{"formula": "strontium phosphide", "sg": "P-3m1", "case": "(10-10)-oriented surface, 8.8 Å thick film", "xc": "PBEsol", "remark": "doubtful", "E_vac − EF [eV]": 3.52}
{"formula": "La-Zn compound La3Zn2", "sg": "I4/mmm", "case": "(110)-oriented surface, 7.9 Å thick film", "xc": "LDA", "E_vac − EF [eV]": 3.20}